Computed values

We ran ωB97M-V//ωB97X-D3(BJ) on the gas-phase dissociative electron attachment e⁻ + HfF4(thf) → HfF3(thf)⁻ + F (thf: tetrahydrofuran) (remark: not checked against measurements) and found that its thermochemical threshold energy at 0 K is 6.51 eV.
When the formation of the C6F5⁺/H⁻ ion pair in electron collisions with free C6HF5 molecules (parent molecule: pentafluorobenzene) is calculated with r²SCAN-D4//ωB97X-D3(BJ) (remark: not checked against measurements; a ground state's spin is unsure), the thermochemical threshold energy at 0 K is 13.52 eV.
We ran CCSD(T)//ωB97X-D3(BJ) on the gas-phase dissociative ionization e⁻ + SF3 → SF2⁺ + F + 2 e⁻ (remark: not checked against measurements) and found that its thermochemical threshold energy at 0 K is 12.37 eV.
We ran r²SCAN-D4//ωB97X-D3(BJ) on the gas-phase dissociative ionization e⁻ + ZnHBr → ZnBr⁺ + H + 2 e⁻ (remark: not checked against measurements) and found that its thermochemical threshold energy at 0 K is 12.16 eV.
We ran r²SCAN-D4//ωB97X-D3(BJ) on the gas-phase dissociative electron attachment e⁻ + GaH(NEtMe) → Ga(NEtMe) + H⁻ (remark: not checked against measurements) and found that its thermochemical threshold energy at 0 K is 0.77 eV.
We ran CCSD(T)//ωB97X-D3(BJ) on dissociative electron attachment to gas-phase CuCl(PH3) yielding Cl⁻ and Cu(PH3) (remark: not checked against measurements) and found that its thermochemical threshold energy at 0 K is 1.59 eV.
When dissociative electron attachment to gas-phase CoF4 yielding F⁻ and CoF3 is calculated with CCSD(T)//ωB97X-D3(BJ) (remark: not checked against measurements; some of this molecule's thresholds have a large triples correction), the thermochemical threshold energy at 0 K is -1.63 eV.
We ran r²SCAN-D4//ωB97X-D3(BJ) on the formation of the SO⁺/Br⁻ ion pair in electron collisions with free SOBr molecules (remark: not checked against measurements) and found that its thermochemical threshold energy at 0 K is 9.22 eV.
We ran PBE0-D3(BJ)//ωB97X-D3(BJ) on the ionizing collision of an electron with a free ZrClI molecule producing ZrI + Cl⁺ + 2e (remark: not checked against measurements; a ground state's spin is unsure) and found that its thermochemical threshold energy at 0 K is 18.20 eV.
When the gas-phase dissociative ionization e⁻ + MnMe(CO)4 → MnMe(CO)3 + CO⁺ + 2 e⁻ is calculated with PBE0-D3(BJ)//ωB97X-D3(BJ) (remark: not checked against measurements; a ground state's spin is unsure), the thermochemical threshold energy at 0 K is 15.46 eV.
When the gas-phase dissociative electron attachment e⁻ + CuCl(SMe2) → CuCl⁻ + Me2S is calculated with B2GP-PLYP-D3(BJ)//ωB97X-D3(BJ) (remark: not checked against measurements), the thermochemical threshold energy at 0 K is 0.56 eV.
When the gas-phase ion-pair formation e⁻ + Rh(OMe) → Rh⁺ + OCH3⁻ + e⁻ is calculated with PBE0-D3(BJ)//ωB97X-D3(BJ) (remark: not checked against measurements; an atom's spin-orbit lowering may be too small), the thermochemical threshold energy at 0 K is 8.53 eV.